Computed values

SOGGA gives the (100) face of BaLi₂SiTe₄ (space group I4̄2m) (15.0 Å thick layer) a CBM depth below vacuum of 4.2 eV.
r2SCAN+SOC predicts that the (100) face of Ag₂GeTe₃ (space group Imm2) (8.9 Å thick layer) has a CBM depth below vacuum of 4.5 eV.
PBEsol predicts that the (100) surface of KCuO2 (space group Cmcm) (8.9 Å film) has a CBM depth below vacuum of 3.3 eV.
HISS predicts that the (100) face of orthorhombic LaO₃Y (space group Pnma) (9.1 Å thick layer) has a CBM depth below vacuum of 1.7 eV.
WC predicts that the (110) face of Hg₂SeTe (space group I4̄2d) (6.7 Å thick layer) has a CBM depth below vacuum of 4.1 eV.
N12-SX predicts that the (101̄1) face of Nb₂O₃ (space group R3̄) (12.5 Å thick layer) has a CBM depth below vacuum of 3.7 eV.
HSE06 predicts that the (010) face of SSeZr (space group Pnma) (5.8 Å thick layer) has a CBM depth below vacuum of 4.0 eV.
LDA predicts that a two-dimensional crystal of Br₂CdO₂Sn₂ has a CBM depth below vacuum of 3.7 eV.
MS2 gives a two-dimensional crystal of Br₂Sn (space group P3̄m1) (2 layers thick) a CBM depth below vacuum of 4.2 eV.
PBEsol predicts that the (100) face of SScSe (space group P1̄) (3.7 Å thick layer) has a CBM depth below vacuum of 4.5 eV.
LDA gives the (110) face of C₂Ge₃ (space group Imm2) (11.4 Å thick layer) a CBM depth below vacuum of 4.4 eV.
HSEsol predicts that the (112̄0) face of AlCuSe₂ (space group R3m) (7.9 Å thick layer) (remark: doubtful: this k-mesh is coarse for a metal) has a CBM depth below vacuum of 4.0 eV.
r2SCAN gives the (010) face of CdS₂Se₂Zn₃ (space group Cm) (9.9 Å thick layer) a CBM depth below vacuum of 3.8 eV.
HISS predicts that the (112̄0) face of NiRuSi₂Ta₂ (space group R3m) (8.1 Å thick layer) has a CBM depth below vacuum of 4.3 eV.
PBEsol+D3(BJ) predicts that the (100) face of GeSn (space group P2₁) (12.6 Å thick hydrogen-passivated film) has a CBM depth below vacuum of 4.2 eV.
HSE06 gives the (010) surface of BaCu2P4 (space group Fddd) (5.0 Å film) a CBM depth below vacuum of 3.4 eV.
HSEsol predicts that the (100) face of Cl₅Fr₂MoO (space group I4mm) (7.3 Å thick layer) has a CBM depth below vacuum of 4.0 eV.
N12 gives the (100) face of BaCaTe₄ (space group P4/nbm) (10.3 Å thick layer) a CBM depth below vacuum of 3.4 eV.
HISS predicts that the (010) surface of Ga2AlB2As5 (space group Cm) (7.4 Å film) has a CBM depth below vacuum of 4.1 eV.
sX-LDA predicts that the (100) face of NaRbS (space group P4/nmm) (11.6 Å thick layer) has a CBM depth below vacuum of 1.9 eV.
optB86b-vdW gives the (100) face of BPSe₄ (space group I4̄) (8.4 Å thick layer) a CBM depth below vacuum of 5.3 eV.
r2SCAN predicts that a (0001) film of YbAl2Ge2 (about 14 Å thick) (remark: 4f levels left out) has a CBM depth below vacuum of 4.2 eV.
N12-SX gives the (112̄0) face of Bi₂CdK₄ (space group R3̄m) (12.2 Å thick layer) a CBM depth below vacuum of 2.1 eV.
r2SCAN+SOC predicts that the (100) surface of SiGe (space group Pmma) (7.8 Å film, hydrogen-capped) has a CBM depth below vacuum of 3.3 eV.
mBEEF predicts that a sheet of gamma-H4NBr (space group P4/nmm) (1 layer) has a CBM depth below vacuum of 2.3 eV.
HSE06+D3 gives a two-dimensional crystal of GeInS₃ (space group P3̄1m) (4 layers thick) a CBM depth below vacuum of 4.4 eV.
r2SCAN gives the (001) face of AlP (space group P4₂/mnm) (7.8 Å thick layer) a CBM depth below vacuum of 3.6 eV.
r2SCAN predicts that a (110)-oriented film of BaInO₅Ta (about 11 Å thick, orientation given in the ordered crystal's axes, with calcium in place of the outermost barium) has a CBM depth below vacuum of 3.4 eV.
PBEsol predicts that the (11-20) surface of Na3LuCl6 (space group R-3) (14.0 Å film) has a CBM depth below vacuum of 2.5 eV.
HSE06 gives the (10-10) surface of MgCd2S3 (space group P-3m1) (9.8 Å film) a CBM depth below vacuum of 4.2 eV.
LDA predicts that the (010) face of AsCsH (space group C2/m) (5.6 Å thick layer) has a CBM depth below vacuum of 1.2 eV.
HSEsol predicts that a two-dimensional crystal of P (space group P3̄m1) (2 layers thick) has a CBM depth below vacuum of 4.3 eV.